[DFT (r2SCAN)] MgO: MgO with 2 B, 1 C and 2 O added, and 2 Mg removed, structure 73b293: ΔE vs. initial structure = -12.38 eV
[DD-r2SCANH with spin-orbit coupling] CsLi2F3 in Cmc21: calculated E_gap = 12.39 eV
[r2SCAN+rVV10] MgMo2S7 in P-421m, (1 0 0) surface plane: surface energy = 0.29 J/m^2
[r2SCAN+rVV10] Rb5TeCl3 in Cmcm: ΔEf = -1.88 eV atom⁻¹
[DFT (r2SCAN)] AlHF2 in C2/c: atomic volume = 10.2 A^3/atom
[DFT (r2SCAN)] MgB2H2F6 in P-3, gap: HSE06, wavelength: 589, thickness: 500: calculated Kane energy EP of the lowest direct interband transition = 0.08 eV
[VASP (PBEsol with hybrid band edges)] magnesium-doped AlN containing 50 mol% GaN, with a dopant concentration of 10^15 cm⁻³, after growth in 10^0 bar of hydrogen at 1400 °C and anion share 1 followed by annealing at 900 °C (remark: hydrogen from H2 or its compound with the anion, whichever gives it the lower chemical potential): acceptor transition level relative to the VBM = 0.874 eV
[DFT (r2SCAN)] CuS2 in Pnnm, (1 0 1) surface plane: surface energy = 0.29 J/m^2
[DFT (r2SCAN)] Ti3Ta2Ag2C3 in R3m: net spin moment = 0.00 μB per atom
[r2SCAN+rVV10] LiY2Ru in P4/mmm, (0 0 1) surface plane: surface energy = 0.62 J/m^2
[DFT (r2SCAN)] AcMgSi in P63/mmc: calculated density = 5.63 g/cm^3, formation energy ΔEcp relative to the most competing phases = 41 meV per atom, cohesive energy Ec = 3.78 eV atom⁻¹, density of states at the Fermi level = 0.40 per eV per atom
[DFT (r2SCAN)] Cs2SiTe3 in C2/m: net spin moment = 0.00 μB per atom
[DFT (r2SCAN)] calcite-type GaBO3 in R-3c: donor level depth EC − ED (hydrogenic model) = 125.06 meV, hydrogenic donor radius = 5.9 Å, effective static dielectric constant seen by a point charge = 9.9
[r2SCAN+rVV10] wurtzite ZnO in P63mc: net spin moment = 0.00 μB per atom [experiment: ZnO (P63mc): saturation moment per atom 0.0045 μB (298 K, defect-induced, 480 nm sputtered oxygen-tuned film; thicker films diamagnetic, SQUID magnetometry)]
[a learned potential, on a structure that the potential relaxed and DFT didn't] Rb20Na6Si6O25 in R-3: mean atomic volume of the structure optimised with a machine-learned potential and not with DFT = 19.87 A^3/atom, MLIP formation energy (MLIP-relaxed structure, no DFT relaxation) = -2.172 eV atom⁻¹, ML-potential decomposition energy (negative if stable, structure relaxed by the potential and not by DFT) = 55 meV per atom
[our DFT code (PBEsol)] SiC: 4H-SiC with 2 C and 1 O added, and 1 Si removed, structure 458d84: ΔE vs. initial structure = -0.86 eV